DFT results

At the PBEsol level, CrIr2 (C2/m) shows a lowest q = 0 optical phonon frequency ν_opt (minus sign if imaginary) of 108.3 cm^-1. At the MACE-MPA-0 (machine-learned potential) level, Ba2In6Cd (P-3m1) shows a lowest q = 0 optical phonon frequency ν_opt (minus sign if imaginary) of 34.65 cm^-1.